formula  space group  case  theory  remark  result  experiment
ZrMnNi2  Amm2  -  PET-OMat-S (machine-learned potential)  -  average volume per atom 14.7 Å3/atom  -
In  Fm-3m  -  PBEsol+D3(BJ)  -  energy relative to bcc -15.88 meV/atom  -
C<sub>4</sub>NbTa<sub>3</sub>  No. 221  -  PET-OMat-S (machine-learned potential)  without LO-TO splitting  maximum zone-center phonon frequency (no LO-TO splitting) 586 cm^-1  -
AgCoMnO4  Pnma  -  PBE+U  -  magnetic moment per atom 0.14 μ_B/atom  -
CoFe2Ni  P4mm  -  DFT (PBE)  -  electronic DOS in a window of about ±0.2 eV centered on the Fermi energy 1.048 states/eV per atom; ⟨v<sub>F</sub>⟩ 2.607 10⁵ m/s; DOS spin polarization near E<sub>F</sub> -58.59 %; largest atomic spin magnetic moment 2.504 μB; Drude plasma energy ħω_p averaged over directions 5.747 eV; basal-plane Drude plasma energy ħω_p 5.853 eV  -
NaCl-type INa  -  -  DFT (PBEsol)  -  calculated band gap 3.58 eV  band gap 5.96 eV (from Wannier series limit, n=1 and 2 lines, optical exciton series)
MoO<sub>6</sub>W  No. 123  -  PET-OMAD-S (machine-learned potential)  -  average volume per atom 13.7 Å3/atom  -
tetragonal BaO<sub>3</sub>Ti  No. 99  (100) in-plane biaxial strain of -0.75%  GW (G0W0@PBE)  -  calculated band gap 3.30 eV  BaO3Ti (P4mm): band gap 3.1 eV (undoped, approximate)
AlInN<sub>2</sub>  No. 156  -  DFT (PBEsol)  -  average electron effective mass 0.14 m_0  -
Hg3S2Se  C2  -  MACE-MPA-0+D3(BJ) (machine-learned potential)  -  ΔH<sub>f</sub> -0.21 eV/atom  -
In2STe2  -  sheet  DFT (PBE)  -  electronic DOS in a window of about ±0.2 eV centered on the Fermi energy 0.293 states/eV per atom  -
Co<sub>2</sub>FeNi  No. 123  -  DFT-LDA  -  a 3.440 Å; cell parameter along the c axis 3.435 Å; ρ<sub>calc</sub> 9.498 g cm⁻³; average distance from each atom to its closest neighbor 2.430 Å; shortest Fe–neighbor distance in the first coordination shell 2.430 Å; largest Fe–ligand distance in the first coordination shell 2.432 Å  -